{"formula": "rhombohedral SrIrZn2", "sg": "R3m", "xc": "HSE06", "Debye temperature derived from elastic moduli [K]": 206.9}
{"formula": "tetragonal ScAlN2", "sg": "P-4m2", "case": "(001) biaxial strain, ε = -1%", "xc": "evGW0@r2SCAN", "theoretical energy gap [eV]": 3.56}
{"formula": "monoclinic Ag3Au2Sn", "sg": "C2", "xc": "r2SCAN", "mean separation ⟨d⟩ between gold and its 12 closest neighbors [Å]": 2.957, "mean separation ⟨d⟩ between silver and its 12 closest neighbors [Å]": 2.956}
{"formula": "Mg5CdPt4Au2", "sg": "I4/mmm", "case": "at 10 GPa", "xc": "r2SCAN", "volume per atom [Å3/atom]": 15.3}
{"formula": "Ga4AlN4P", "sg": "R3m", "xc": "MS-B86bl", "theoretical energy gap [eV]": 0.00}
{"formula": "monoclinic CdHg3O4", "sg": "Pm", "xc": "r2SCAN+D3(BJ)", "remark": "without LO-TO splitting", "top zone-centre optical mode [cm-1]": 586}
{"formula": "SrAuGa2Sn", "sg": "Imm2", "xc": "BLYP", "average DOS within approximately ±0.2 eV of the Fermi level [states/eV per atom]": 0.338}
{"formula": "monoclinic Sc4SnO8", "sg": "C2/m", "xc": "r2SCAN+D3(BJ)", "direction-averaged optical dielectric constant": 4.019, "n_avg (long-wavelength limit, mean over directions)": 2.005}
{"formula": "Ta2V3C2N3", "sg": "P-6m2", "xc": "vdW-DF-cx", "formation enthalpy [eV/atom]": -0.87}
{"formula": "NaCd2GaSe4", "sg": "I-42m", "xc": "rVV10", "remark": "doubtful: it includes the strain energy of another functional's geometry", "formation enthalpy [eV/atom]": -0.71}
{"formula": "monoclinic BiSbSeTe2", "sg": "C2/m", "xc": "r2SCAN+D4", "remark": "doubtful: it includes the strain energy of another functional's geometry", "formation enthalpy [eV/atom]": -0.27}
{"formula": "rhombohedral Ta2W3Mn", "sg": "R-3m", "xc": "PBEsol", "min. optical phonon freq. at Γ (imag. as negative) [cm-1]": 113.9}
{"formula": "rhombohedral Hf2AsP", "sg": "R3m", "xc": "HSE06", "average DOS within approximately ±0.2 eV of the Fermi level [states/eV per atom]": 0.087}
{"formula": "TiNb2Ru3", "sg": "P4/mmm", "xc": "LAK", "formation enthalpy [eV/atom]": -0.46}
{"formula": "orthorhombic SnSiO4", "sg": "Cmmm", "xc": "RPA@r2SCAN", "formation enthalpy [eV/atom]": -2.30}
{"formula": "α-cristobalite SiO2", "case": "(110) biaxial strain, ε = +2%", "xc": "HSE06", "unit-cell parameter a [Å]": 5.123, "cell parameter along the c axis [Å]": 7.225, "calculated density [g/cc]": 2.105, "mean distance to the closest neighbouring atom [Å]": 1.608, "shortest Si–X distance (X in the first shell) [Å]": 1.608, "longest Si bond length in the first coordination shell [Å]": 1.609, "observed": "unstrained SiO2 (cristobalite, tetragonal, P41212): density = 2.3 g/cm³; unstrained SiO2 (α-cristobalite, P41212): a = 4.973, c = 6.924 Å"}
{"formula": "InSn3C3N", "sg": "Pm", "xc": "r2SCAN", "min. optical phonon freq. at Γ (imag. as negative) [cm-1]": 95.68}
{"formula": "monoclinic Ag2ZnSiS3Se", "sg": "Cm", "xc": "HSE06", "theoretical energy gap [eV]": 1.99}
{"formula": "rhombohedral ScAl3N4", "sg": "R3m", "case": "(0001) biaxial strain, ε = +0.75%", "xc": "vdW-DF", "volume per atom [Å3/atom]": 12.0}
{"formula": "tetragonal NaAlSnO4", "sg": "I-4", "xc": "HSEsol", "volume per atom [Å3/atom]": 15.3}
{"formula": "tetragonal EuAgSn3", "sg": "I4mm", "xc": "HSE06", "min. optical phonon freq. at Γ (imag. as negative) [cm-1]": 39.35}
{"formula": "trigonal Mg2Sn4Se5Te", "sg": "P3m1", "xc": "r2SCAN", "remark": "doubtful: the gap is so narrow that the bands may be crossed or inverted", "theoretical energy gap [eV]": 0.09}
{"formula": "monoclinic BaAs3", "sg": "C2/m", "case": "(001) biaxial strain, ε = +0.8%", "xc": "r2SCAN", "longest Ba bond length in the first coordination shell [Å]": 3.796, "out-of-plane strain normal to (001) [%]": -0.644}
{"formula": "Sc3HfZr2Ru6", "sg": "Immm", "xc": "vdW-DF2", "theoretical energy gap [eV]": 0.00}